Computed values

Compound; Space group; System; Theory; Remark; Result; expt.
triclinic HgMn₆O₁₃; P1̄, #2; (001) facet, on: cation; r2SCAN+U; -; "E_ads(H₂O) on a metal or metalloid ion -1.02 eV; E_ads(NH₃) on a metal or metalloid ion -1.65 eV; H₂O adsorption energy minus NH₃ adsorption energy on a metal/metalloid cation 0.63 eV"; -
hexagonal WSi₂N₄; P6₃/mmc, #194; (0001) facet; r²SCAN; -; ionization potential 5.11 eV; -
orthorhombic WRe₅Ga₆Si₆; Pmm2, #25; -; r²SCAN; -; "shear modulus 165 GPa; tensile modulus 395 GPa"; -
cubic ScAg₁₂; Im3̄, #204; -; r²SCAN; -; "mass density 9.46 g/cm3; ΔE vs. competing phases 111 meV atom⁻¹; E_coh per atom 2.92 eV atom⁻¹; total DOS at the Fermi energy 0.45 per eV per atom"; -
rhombohedral ZrSbPS₂; R3m, #160; -; r2SCAN+rVV10; -; average volume per atom 24.5 Å³/atom; -
triclinic Cr₄O₅F₂; P1̄, #2; -; r2SCAN+U+rVV10; -; E_form -2.47 eV atom⁻¹; -
orthorhombic CsNaLiGaAs₂; Pbcm, #57; -; HSE06+D3; -; total magnetic moment per atom 0.00 μB per atom; -
Ge3N4; P63/m; -; r²SCAN; -; B0 126 GPa; Ge3N4 (γ, Fd-3m): bulk modulus = 296 GPa
Zr2Cd3; R-3m; (0001) surface; GGA-PBEsol; -; γ_surf 0.98 J/m^2; -
tetragonal Cs₂CaGeO₄; I4̄, #82; -; r²SCAN; -; E_form -2.22 eV atom⁻¹; -
trigonal silicon mononitride (SiN); P3̄m1, #164; -; r²SCAN; -; total magnetic moment per atom 0.00 μB per atom; -
tetragonal Nb₄PS₄; I4/mcm, #140; (110) facet; r²SCAN; -; γ_surf 0.01 J/m^2; -
tetragonal MgMo₃; P4/nmm, #129; -; r²SCAN; -; "mass density 7.70 g/cm3; ΔE vs. competing phases 151 meV atom⁻¹; E_coh per atom 4.50 eV atom⁻¹; total DOS at the Fermi energy 1.01 per eV per atom"; -
tetragonal Ac₃Cu₄Si₄; P4̄m2, #115; (001) facet; r²SCAN; -; γ_surf 1.19 J/m^2; -
rhombohedral Ag₂₁Cu₃Si₇BO₃₂; R3, #146; neutral missing O atom (V_O); r²SCAN; -; vacancy-induced Δμ_tot -2.05 μ_B; -
rhombohedral Ni₂IrPt; R3̄m, #166; -; r²SCAN; -; E_form 0.00 eV atom⁻¹; -
cubic Nb₃WC₄; Pm3̄m, #221; -; r2SCAN+rVV10; -; total magnetic moment per atom 0.00 μB per atom; -
triclinic cupric bisulfate (Cu(HSO₄)₂); P1̄, #2; -; r2SCAN+U+rVV10; the magnetic order is undecided; "largest local moment 0.78 μ_B; saturation magnetic polarisation Js 0.00 T; min(E_non-FM) − EFM 0.0 meV per magnetic atom"; -
orthorhombic Cs₄GeSiAs₄; I222, #23; -; HSE; -; theoretical Eg 1.56 eV; -
Ag8ReSb7Te16; R-3m; -; LDA; -; E_form 0.00 eV atom⁻¹; -
GeTa2O6; Cc; -; r2SCAN+rVV10; -; average volume per atom 12.7 Å³/atom; -
hexagonal Zr₅Al₃N; P6₃/mcm, #193; -; r²SCAN; -; average volume per atom 18.4 Å³/atom; -
monoclinic GaAl₃N₄; Cm, #8; (101̄) facet; r2SCAN+rVV10; -; "semilocal EA 2.07 eV; semi-local DFT ionization potential (IP) 6.17 eV"; -
Sr7Mg4Cd13As16; P-3m1; -; r2SCAN+rVV10; -; E_form -0.79 eV atom⁻¹; -